DFT results

YPd5In2 (I4/mmm); r²SCAN; number of 4d electrons per yttrium atom in filled states: 1.9; centre of gravity of the occupied Y 4d states with respect to the Fermi energy: -2.74 eV; number of 4d electrons per palladium atom in filled states: 9.3; centre of gravity of the occupied Pd 4d states with respect to the Fermi energy: -2.96 eV; number of 5s electrons per indium atom in filled states: 1.0; centre of gravity of the occupied In 5s states with respect to the Fermi energy: -6.57 eV
BaCuCrF7 (#9); r2SCAN+U; average Bader volume per Ba atom: 23.2 Å^3; average Bader volume per Cu atom: 9.0 Å^3; average Bader volume per Cr atom: 7.4 Å^3; average Bader volume per F atom: 12.9 Å^3